Simulation summary

r2SCAN ΔSCF on r2SCAN+rVV10 geometries gives a C atom (bonded to 2 H and 2 C) of intact adsorbed (2,4-dimethylpentadienyl)(ethylcyclopentadienyl)ruthenium on dried a-SiO2 with strained, exposed Si atoms and 1.4 free OH groups per nm² (coverage 0.69 per nm²) (remark: not checked against measurements; one small patch, and a learned potential made the glass; the surface is metastable, as it has a lower form) a core-level C 1s binding-energy shift (relative to C bonded to 2 H and 2 C in gaseous Ru(EtCp)(dmpd)) of 1.74 eV, an initial-state part of the C 1s shift (relative to C bonded to 2 H and 2 C in gaseous Ru(EtCp)(dmpd)) of 2.22 eV and a final-state (screening) part of the C 1s shift (relative to C bonded to 2 H and 2 C in gaseous Ru(EtCp)(dmpd)) of -0.48 eV.